Crystal & Symmetry & Theory & Remark & Result \\
\hline
ZnCd$_2$MgSe$_4$ & P-42m & GLLB-SC & - & directionally averaged hole effective mass (harmonic mean) 0.365 m0 \\
LuGeTe3 & P-31m & LDA+U & - & directionally averaged hole effective mass (harmonic mean) 0.269 m0 \\
SnNa$_2$MgS$_4$ & I-4 & GGA-PBEsol & doubtful: it relaxed to a cell whose proportions differ from the given one's by over 8% & directionally averaged hole effective mass (harmonic mean) 0.723 m0; Hill-averaged shear modulus G$_H$ 7.55 GPa; E$_{VRH}$ 20.59 GPa; C$_{11}$ 61.52 GPa; C$_{12}$ 25.43 GPa; C$_{13}$ 26.28 GPa \\
In$_3$AlS$_8$ & Cm & r2SCAN+D3(BJ) & - & directionally averaged hole effective mass (harmonic mean) 0.811 m0 \\
AlLaB$_2$O$_6$ & R-3 & r²SCAN & - & directionally averaged hole effective mass (harmonic mean) 2.477 m0 \\
GaAl$_2$InO$_6$ & Cm & DFT-LDA & - & directionally averaged hole effective mass (harmonic mean) 2.224 m0 \\
ZnAl2SeTe3 & P1 & r2SCAN+SOC & - & directionally averaged hole effective mass (harmonic mean) 0.344 m0 \\
BaSrZnAsSb & Pm & rev-vdW-DF2 & doubtful: the gap is so narrow that the bands may be inverted & directionally averaged hole effective mass (harmonic mean) 0.130 m0 \\
NbScS$_4$ & P2/c & AM05 & doubtful: the gap is so narrow that the bands may be inverted & directionally averaged hole effective mass (harmonic mean) 0.178 m0 \\
Cd5SSe4 & I-4 & GGA-PBEsol & - & directionally averaged hole effective mass (harmonic mean) 0.159 m0; maximum zone-centre vibrational frequency of the computational cell 264.5 1/cm \\
K2BaS2 & I4/mmm & BEEF-vdW & - & directionally averaged hole effective mass (harmonic mean) 6.790 m0 \\
In2CH2 & P-3m1 & TM & doubtful & directionally averaged hole effective mass (harmonic mean) 0.254 m0 \\
CuAg$_2$RbS$_2$ & I4/mmm & optB88-vdW & doubtful: the gap is so narrow that the bands may be inverted & directionally averaged hole effective mass (harmonic mean) 0.813 m0 \\
Ge5SSe2Te2 & R3m & r²SCAN & doubtful: the gap is so narrow that the bands may be inverted & directionally averaged hole effective mass (harmonic mean) 0.384 m0 \\
InCuSO & C2/m & r²SCAN & doubtful & directionally averaged hole effective mass (harmonic mean) 0.981 m0 \\
BaLiSb & P-6m2 & GGA-PBEsol & - & directionally averaged hole effective mass (harmonic mean) 0.146 m0; Hill-averaged shear modulus G$_H$ 21.84 GPa; E$_{VRH}$ 53.38 GPa; C$_{11}$ 68.60 GPa; C$_{12}$ 18.53 GPa \\
NbAgKRbO$_4$ & I-4 & GGA-PBEsol & doubtful & directionally averaged hole effective mass (harmonic mean) 2.447 m0 \\
PbSrCl$_4$ & P4/mmm & r2SCAN-L & - & directionally averaged hole effective mass (harmonic mean) 1.443 m0 \\
SnSc$_2$ZnN$_4$ & I-4 & DFT-LDA & doubtful & directionally averaged hole effective mass (harmonic mean) 2.118 m0 \\
NbAlPb$_2$O$_6$ & Pmm2 & r2SCAN+rVV10 & - & directionally averaged hole effective mass (harmonic mean) 0.500 m0 \\
ZnCdMgSe$_3$ & R3m & r²SCAN & - & directionally averaged hole effective mass (harmonic mean) 0.392 m0 \\
IBrCl$_2$ & P-1 & r2SCAN+D3(BJ) & - & directionally averaged hole effective mass (harmonic mean) 2.188 m0 \\
PtCs$_2$Cl$_2$Br$_2$ & Pmm2 & GGA-PBEsol & doubtful & directionally averaged hole effective mass (harmonic mean) 4.089 m0 \\
InKCs$_2$I$_4$ & P2/m & r²SCAN & doubtful & directionally averaged hole effective mass (harmonic mean) 1.318 m0 \\
BeInAlS4 & I-4 & mBEEF & doubtful & directionally averaged hole effective mass (harmonic mean) 2.188 m0 \\
ZnCdMg$_2$S$_4$ & I-42m & TASK & - & directionally averaged hole effective mass (harmonic mean) 0.634 m0 \\
RaTe$_2$ & C2/c & GGA-PBEsol & - & directionally averaged hole effective mass (harmonic mean) 0.928 m0; Hill-averaged shear modulus G$_H$ 10.14 GPa; E$_{VRH}$ 26.93 GPa; maximum zone-centre vibrational frequency of the computational cell 142.5 1/cm; Hill-averaged Poisson ratio 0.328; longitudinal wave velocity of the polycrystalline aggregate 2.489 km s⁻¹ \\
SnLi$_2$GeS$_4$ & I-42m & GGA-PBEsol & - & directionally averaged hole effective mass (harmonic mean) 1.159 m0 \\
LaLi2InO4 & P-3m1 & r2SCAN+D3(BJ)-ATM & doubtful & directionally averaged hole effective mass (harmonic mean) 1.864 m0 \\
CsRbPb2STe2 & Cm & GGA-PBEsol & - & directionally averaged hole effective mass (harmonic mean) 1.013 m0; Hill-averaged shear modulus G$_H$ 3.60 GPa; E$_{VRH}$ 9.93 GPa; maximum zone-centre vibrational frequency of the computational cell 234.8 1/cm; ΔH$_{mix}$ relative to Cs$_2$Pb$_2$STe$_2$ (C2/m) and Rb$_2$Pb$_2$STe$_2$ (C2/m) 2.054 meV atom⁻¹; Hill-averaged Poisson ratio 0.378 \\
AlZnAgTe$_3$ & Cm & TM & doubtful & directionally averaged hole effective mass (harmonic mean) 0.661 m0 \\
Pb$_2$AcKSe$_4$ & I4/mmm & TASK & - & directionally averaged hole effective mass (harmonic mean) 0.238 m0 \\